We ran ωB97X-D3(BJ) on the addition channel of the gas-phase WO2Cl2 + SiH4 reaction leading to W(SiH3O)(OH)Cl2 and found that its interatomic distance of the former H–Si bond in the product is 4.93 Å, its MBO of the broken H–Si bond in the product is 0.00, its new H–O bond length in the product is 0.97 Å, its Mayer bond order of the product's new hydrogen–oxygen bond is 0.93, its new Si–O bond length in the product is 1.66 Å and its Mayer bond order of the product's new silicon–oxygen bond is 1.01.
We ran ωB97X-D3(BJ) on the addition channel of the gas-phase MoO2I2 + SiH4 reaction leading to MoO(SiH3)(OH)I2 and found that its interatomic distance of the former H–Si bond in the product is 4.65 Å, its MBO of the broken H–Si bond in the product is 0.00, its new Mo–Si bond length in the product is 2.59 Å, its Mayer bond order of the product's new molybdenum–silicon bond is 0.84, its new H–O bond length in the product is 0.97 Å and its Mayer bond order of the product's new hydrogen–oxygen bond is 0.93.